- amorphous In2O3, O atom (bonded to 4 In at 2.17 to 2.27 Å), defect-free, quenched sample 1: LAK on r2SCAN geometries (remark: such values missed their lab check; a learned potential made the glass) ¹⁷O C_Q 3.69 MHz
- monoclinic HfO₂ [P2₁/c], V_O-La_Hf, charge 0, spin 1/2, on the O site with 3 Hf at a mean 2.08 Å, about C1 symmetry, nucleus: La with 7 O at 2.23 to 3.13 Å, part of the defect, 3.74 Å from the atom with the most spin: HSE06 integrated spin magnetization in the atom's Voronoi volume 0.202 electrons, atomic s spin population ρs (PAW sphere) 0.008 electrons, p-orbital spin population in the atom's PAW sphere 0.019 electrons, d-orbital spin population in the atom's PAW sphere 0.049 electrons, f-orbital spin population in the atom's PAW sphere 0.010 electrons
- underdense amorphous InGaZnO₄ of density 5.53 g/cm³, O atom (bonded to 1 Ga and 2 Zn; 2.93 Å from the defect) at an O vacancy holding one H (charge +1; as H on metal; the missing O was bonded to 2 In and 1 Ga; nearest metals Ga at 2.0 Å, In at 2.1 Å, In at 2.7 Å, Ga at 3.0 Å and Zn at 3.3 Å): HSE06 on r2SCAN geometries (remark: such values missed their lab check; a learned potential made the glass) ¹⁷O C_Q 5.24 MHz
- amorphous In-Ga-O with In:Ga = 3:1, O atom (bonded to 3 In and 1 Ga at 1.87 to 2.30 Å), pristine structure from quench run 3: HSE06 on r2SCAN geometries (remark: such values missed their lab check; a learned potential made the glass) ¹⁷O C_Q -2.53 MHz
- cubic rocksalt (B1) GaN with 4.17% yttrium substitution on the cation sublattice, fully relaxed Ga₄₆Y₂N₄₈ supercell, one special quasi-random structure: LDA (remark: the same calculation in r2SCAN+rVV10 missed its lab check) relative energy (wurtzite phase = 0) 799.9 meV per formula unit
- intermediate in the aqueous oxidation of the Si-Si bond of Si(SiH3)2(OH)-SiH3 (a cluster model of silicon) by H2O2, 6 further explicit waters, etchant at 1 mol/L, multistep oxidation; at this point: adduct: ωB97M-V/SMD//B3LYP-D4 bond order (Wiberg) of the Si–Si linkage to the departing fragment 0.94, intrinsic atomic orbital (IAO) charge on the Si center 0.58 e, IAO charge q(Si) of the leaving atom 0.34 e
- H-terminated Ge(110), reaction SiH3(g) + H* → SiH4(g) (abstraction by a radical) at a surface Ge atom, 1.36 nm² simulation cell: HSE06-D3(BJ)//r2SCAN+rVV10 (remark: not checked against measurements; the surface has already gained unpaired spins) energy of adsorption before reaction, with negative values for bound states -0.26 eV
- B + Ba system (two neutral atoms in free space), b = 0 trajectory on the lowest electronic state found, as a function of relative translational energy: scalar-relativistic CCSD(T) (remark: not checked against measurements) minimum internuclear distance at a collision energy of 1 eV 1.924 Å, minimum internuclear distance at a collision energy of 3 eV 1.729 Å, minimum internuclear distance at a collision energy of 10 eV 1.451 Å, minimum internuclear distance at a collision energy of 30 eV 1.186 Å, minimum internuclear distance at a collision energy of 100 eV 0.891 Å, minimum internuclear distance at a collision energy of 300 eV 0.637 Å
- the reaction iPr-amd* → CH3CH(CH3)NCCH3* + CH3CH(CH3)N* on Ni/Si-terminated NiSi(111), iPr-amd: N,N'-diisopropylacetamidinate: RPBE//rev-vdW-DF2 (remark: not checked against measurements) reaction energy with each species adsorbed separately -0.96 eV
- CH₃ adsorbed at the Ni-terminated (100) face of δ-Ni₂Si, with axes b < a < c: RPBE//rev-vdW-DF2 (remark: the same calculation in rev-vdW-DF2 missed its lab check on binding energies) ΔG of adsorption at 200 °C and a pressure of 10 Pa, harmonic adsorbate model -0.37 eV, ΔG of adsorption at 300 °C and a pressure of 10 Pa, harmonic adsorbate model -0.12 eV, ΔG of adsorption at 400 °C and a pressure of 10 Pa, harmonic adsorbate model 0.12 eV
- rutile TiO₂ with 2 Sc_Ti and 1 V_O per 12-f.u. cell, lowest arrangement found, stress-free, space group Pm, the ideal rutile cell's axes a ≤ b, single domain at 0 K and fixed strain: r2SCAN+rVV10 with PBEsol's Born charges and ε∞ (remark: this method missed its lab check; the rutile cell can't hold a distortion that may lower it; the cell is polar, so this may be a frozen ferroelectric's response; undoped rutile TiO2 comes out much too soft) smallest eigenvalue of the static dielectric tensor 37.7, intermediate principal static relative permittivity 71.4, highest principal value of the static permittivity tensor 78.4
- HfZrO4 [Cmmm], Ti on Zr's site: HSE06 (remark: this method missed its lab check on levels) full width at half maximum of the emission band at 300 K for hole capture at charge -1 0.75 eV
- the gas-phase dissociative electron attachment e⁻ + BF3(OMe2) → BF2(OMe2) + F⁻: PBE0-D3(BJ)//ωB97X-D3(BJ) (remark: not checked against measurements) thermochemical threshold at 0 K 3.97 eV
- pristine monoclinic ZrO₂(-111), C atom (bonded to H, 2 C and Ru, and to Zr of the surface) of intact adsorbed Ru(EtCp)2, coverage 0.75 × 10¹⁴ cm⁻²: PBEsol ΔSCF on r2SCAN+rVV10 geometries (remark: not checked against measurements) core-level C 1s binding-energy shift (relative to C bonded to H, 2 C and Ru in gaseous Ru(EtCp)2, 1.43, 1.43 and 2.18 Å from its heavy neighbours) -0.10 eV
- a regular Si-O bond near the interface of amorphous HfO2 on amorphous SiO2, 1.3 Å into the amorphous SiO2 from interface 1, total charge 0, reaction: Si-O + H2O → Si-OH + H-O: HSE06 + transition-state theory with a kT/h prefactor (remark: one path at one site in one model; not checked against measurements) common logarithm of the forward rate coefficient in s⁻¹, with zero-point correction, at 125 °C -34.8, common logarithm of the forward rate coefficient in s⁻¹, with zero-point correction, at 400 °C -15.1, decadic logarithm of the ZPVE-corrected rate constant of the reverse reaction in s⁻¹ at 125 °C 0.6, decadic logarithm of the ZPVE-corrected rate constant of the reverse reaction in s⁻¹ at 400 °C 5.9
- bare C54-phase TiSi₂(001), N atom (in C2H6N; bonded to 2 C, and to Ti of the surface; one of 2 alike) of reacted Sn(NMe2)4 (split into C2H6NSn (on Si and Ti), 2 × C2H6N (on Ti) and C2H6N (on Si)), coverage 0.64 × 10¹⁴ cm⁻²: RPBE ΔSCF on r2SCAN+rVV10 geometries (remark: its lab check passed, but had no case like this; the thin slab distorts; the surface is metastable, as it has a lower form; other products may be lower) N 1s binding energy (referenced to the Fermi level, calibrated to one measured line) 397.88 eV
- gas-phase reaction SbMe2(NCO) → SbMe2 + NCO: a collision-limit estimate on ωB97M(2)//PBE0-D3(BJ) (remark: not checked against measurements) log10 of an upper bound on the high-pressure rate constant in s⁻¹ at 200 °C -20.4, log10 of an upper bound on the high-pressure rate constant in s⁻¹ at 300 °C -13.7, log10 of an upper bound on the high-pressure rate constant in s⁻¹ at 400 °C -8.9
- gaseous ScCl2, name: scandium dichloride: CCSD(T)//ωB97X-D3(BJ) (remark: not checked against measurements; spin-contaminated) adiabatic EA 1.76 eV
- V_O + NH complex near the a-Al₂O₃/a-InGa₃Zn₂O₈ interface, 0.3 Å deep in a-InGa₃Zn₂O₈, measured from interface 1: HSE06 (remark: one site in one model; the glass itself may hold the carrier; the passivant doesn't stay bonded at the defect; this method missed its lab check) thermodynamic charge-state transition energy (+2/+1) measured from the valence band top of amorphous InGa₃Zn₂O₈ 0.67 eV
- bare Co(0001), surface Co atom (bonded to 9 Co, and to 2 F of the adsorbate; 0.1 Å above the adsorbate-free surface's top heavy atom) beside reacted XeF2 (split into Xe (with no bond to the surface) and 2 × F (on Co)), coverage 1.19 per nm²: r2SCAN ΔSCF on r2SCAN+rVV10 geometries (remark: its lab check passed, but had no case like this; its calibration, in a metal, may not carry over; other products may be lower; about the mean of a spin-split line) Co 2p3/2 binding energy (referenced to the Fermi level, calibrated to one measured line) 778.35 eV
- Rh/TiN/Rh sandwich with fcc (111) metal and a 15-plane, N-terminated B1 TiN(111) interlayer, stack listed bottom to top, 9:7:9 surface unit cells, maximum strain 1.2%, twist between close-packed rows of successive crystals 19° then 19°, leads twinned: r²SCAN (remark: an idealized interface) upper-interface interlayer spacing, TiN–Rh 1.88 Å, nearest-neighbor N-Rh distance (shortest) across the upper TiN/Rh interface 1.99 Å, nearest-neighbor Ti-Rh distance (shortest) across the upper TiN/Rh interface 2.91 Å
- second intermediate in the aqueous cleavage of the Si-O bond of Si(OSi(OH)3)F2-OSi(OH)3 (a cluster model of SiO2) by water, 3 further explicit waters, in pure water, associative path; at this point: adduct: ωB97M-V/SMD//B3LYP-D4 WBI(Si–O_leaving) 0.64, intrinsic atomic orbital (IAO) charge on the Si center 1.96 e, IAO charge q(O) of the leaving atom -1.02 e
- wurtzite AlN with Zn on 8.33% of the cation sites and Si on 8.33% of the cation sites, (0001) film at -2% biaxial strain, one quasi-random Al40Zn4Si4N48 cell, single domain: LDA (remark: the same calculation in r2SCAN+rVV10 missed its lab check) piezoelectric charge constant d33,f of a clamped film, perpendicular to the film plane 2.79 pm/V
- Ir_2 cluster adsorbed on Pt(111), best structure from the search, no reaction with the substrate: r2SCAN+rVV10 (remark: this method missed its lab check; the program warned about an electronic state) excess energy per atom relative to the bulk metal 2.05 eV, Eb = (E_slab + n E_atom − E_cluster/slab)/n 5.52 eV
- amorphous In-Ga-O (In:Ga = 1:1) containing one interstitial O₂ molecule, at a site beside a void where it rests at charge 0 as a triplet O2 molecule, with O bonded to In at 2.43 Å, and O bonded to In at 2.42 Å: r²SCAN (remark: a learned potential made the glass; not checked against measurements, and a related check on crystals missed; one site in one model) (0/-2) charge transition level below the CBM 0.33 eV, (0/-1) charge transition level below the CBM 0.62 eV, (-1/-2) charge transition level below the CBM 0.03 eV
- bixbyite-structure Y₂O₃(111) fluorinated to 3.1 F per nm², reaction Y* + F* + Al(CH3)3(g) → Y(CH3)* + AlF(CH3)2(g) at a top Y atom (originally bonded to 3 O and 3 F), in-plane supercell area: 1.94 nm2: HSE06-D3(BJ)//r2SCAN+rVV10 (remark: not checked against measurements) ligand uptake energy (negative = exothermic) 0.85 eV
- 4H-SiC, point defect Pd_Si, 4H, Si(h) site, charge state -1, 3 unpaired electrons, free-carrier scattering neglected, defect concentration 1×10²⁰ cm⁻³: r2SCAN + T-matrix and Boltzmann transport (remark: this method missed its lab check on dopants that give free carriers; leaves out scattering by the defect's spin or reorientation) mean rate of pure mass-difference scattering of phonons by defects at 2 THz 0.69 ns⁻¹, mean rate of pure mass-difference scattering of phonons by defects at 3 THz 5.1 ns⁻¹, mean rate of pure mass-difference scattering of phonons by defects at 4 THz 31 ns⁻¹, mean rate of pure mass-difference scattering of phonons by defects at 6 THz 370 ns⁻¹, mean rate of pure mass-difference scattering of phonons by defects at 8 THz 86 ns⁻¹, mean rate of pure mass-difference scattering of phonons by defects at 12 THz 63 ns⁻¹
- aqueous [VO(O2)(OH)2]⁻, roughly square pyramidal, singlet, ligand bound by 2 O; ligand, in any protonation state: peroxide: ωB97M-V/SMD//B3LYP-D4 with no outer waters IAO net charge q(V) 1.45 e, O₂ ligand charge (IAO) -0.96 e, O(oxo) IAO charge -0.61 e, ⟨q_IAO⟩ of the OH ligands -0.44 e, most positive IAO partial charge among the hydrogen atoms 0.404 e
- gaseous Ir(PF3)4, name: tetrakis(trifluorophosphine)iridium: ωB97M-V//ωB97X-D3(BJ) (remark: not checked against measurements) vertical ionization energy 8.11 eV, ionization energy (adiabatic) 6.97 eV, electron affinity (vertical) 2.89 eV, adiabatic EA 4.00 eV, vertical photodetachment energy of the anion 4.87 eV
- reaction Ru(C2H5)Cp(CO)2* → Ru(CH3CH)Cp(CO)2* + H* on Ru(0001) precovered with 5.0 O per nm², periodic surface cell of 1.59 square nanometres: harmonic transition-state theory on rev-vdW-DF2 (remark: this method missed its lab check on clean surfaces' barriers; may be too fast, as any rise to the separated fragments isn't counted) log10 of the forward rate constant in s⁻¹ at 200 °C 9.4, log10 of the forward rate constant in s⁻¹ at 300 °C 10.0, log10 of the forward rate constant in s⁻¹ at 400 °C 10.3, base-10 logarithm of the reaction probability per incident gas molecule at 300 °C, if not blocked by the layer 0.0
- the aqueous conversion of [Au(C2H8NO)(OH)(H2O)2]³⁺ (square planar, singlet, ligand bound by 1 amine N, protonated at alcohol O ×2) to [Au(C2H7NO)(H2O)3]³⁺ (square planar, singlet, ligand bound by 1 amine N, protonated at alcohol O), balanced by liquid water; ligand, in any protonation state: ethanolamine: LC-ωPBE-D3(BJ)/SMD//B3LYP-D4 with no outer waters (remark: not checked against measurements; a structure keeps a stray imaginary mode) ΔG° at 25 °C 4.1 kJ mol⁻¹
- α-quartz SiO₂, point defect Be_Si, minimum-energy configuration at every charge state: HSEsol (remark: the spin is unsure; not checked against measurements) acceptor ionization energy (0/-1) 2.38 eV